First-principles data

acetic acid adsorbed on Ge(111), with one Cl on each top Ge atom, molecularly adsorbed at 0.80 per nm² by rev-vdW-DF2//r2SCAN+rVV10 (remark: not checked against measurements) => adsorption energy (negative if bound) -0.22 eV
Ru substituting for Si at the coincidence interface of C54 TiSi2(001) with Si-terminated 3C-SiC(111), 0.59 nm² per solute atom, 3:7 coincidence of surface unit cells, 10.7° in-plane rotation, strain in SiC of 1.6% and 1%, a-axis shortest and c-axis longest by r²SCAN (remark: this method missed its lab check; an idealized interface, with no sites tried inside the SiC; may depend strongly on the coverage; includes a transfer of charge that parted faces wouldn't have) => Rice-Wang change in the work of separation per solute atom (negative if embrittling) (solute on the SiC fracture surface) 2.88 eV, change in the work of separation per area (solute on the SiC fracture surface) 0.78 J/m²
β-Si3N4(0001) surface terminated with 6.0 NH2 and 6.0 NH per nm², band of the Si-N stretch of NH2 bonded to Si (one mode per cell) at the reacting site after the step N-H* + N-HfCl3* → (N)2HfCl2* + HCl (earlier: HfCl4 binds at N-H and loses Cl as HCl), in-plane cell area of 1.5 nm² by GGA-PBEsol (remark: not checked against measurements; another conformer than in r2SCAN+rVV10; the product may have lower forms; rough, from few k-points) => infrared intensity (per cell, summed over both in-plane directions) 66 km/mol
CH2CHCH2* on Si-terminated NiSi2(111) precovered by CH3* at 5.2 nm⁻², in-plane cell area 1.15 nm² by optB88-vdW//rev-vdW-DF2 (remark: the same calculation in rev-vdW-DF2 missed its lab check on clean surfaces) => formation energy (against CH4(g) and H2(g)) 2.52 eV, change in adsorption energy from the clean surface (positive if weaker) 0.39 eV